1. GdKCs4S4 (space group I-4, #82): PBE net magnetic moment μ 0.7 Bohr magnetons per atom
2. Co4Ba2O7 (space group Imm2, #44): r²SCAN+U net magnetic moment μ 0.0 Bohr magnetons per atom
3. Cd2AuRh (space group Fm-3m, #225): r2SCAN net magnetic moment μ 0.0 Bohr magnetons per atom
4. LiS·H2O (space group C2/m): r2SCAN net magnetic moment μ 0.0 Bohr magnetons per atom
5. ReGeAs (space group C2/m): r2SCAN net magnetic moment μ 0.0 Bohr magnetons per atom
6. ZnWO4 (zinc tungstate) (space group P6_3mc, #186): PBE net magnetic moment μ 0.0 Bohr magnetons per atom
7. BeMgF4 (space group I4_1/a, #88): r²SCAN0 net magnetic moment μ 0.0 Bohr magnetons per atom
8. Bi2Au3NaRb2 (space group R-3m, #166): r²SCAN+rVV10 net magnetic moment μ 0.0 Bohr magnetons per atom
9. CuZrGe (space group Pnma, #62): r2SCAN net magnetic moment μ 0.0 Bohr magnetons per atom
10. Pb2O3 (lead sesquioxide) (space group P2_1/c, #14): r²SCAN+rVV10 net magnetic moment μ 0.0 Bohr magnetons per atom
11. RhLa2I2 (space group R-3m, #166): PBE net magnetic moment μ 0.0 Bohr magnetons per atom
12. Ni2K2Te2F (space group I4/mmm, #139): r²SCAN+rVV10 (remark: the magnetic order is undecided) net magnetic moment μ 0.0 Bohr magnetons per atom
13. KTlS2 (space group I4/mcm): HSEsol net magnetic moment μ 0.0 Bohr magnetons per atom
14. CNCl3 (space group P212121): r²SCAN+D4 net magnetic moment μ 0.0 Bohr magnetons per atom
15. BeNaH3 (space group Pnma, #62): r2SCAN net magnetic moment μ 0.0 Bohr magnetons per atom
16. HfNBr (hafnium nitride bromide) (space group P4/nmm, #129): r²SCAN+rVV10 net magnetic moment μ 0.0 Bohr magnetons per atom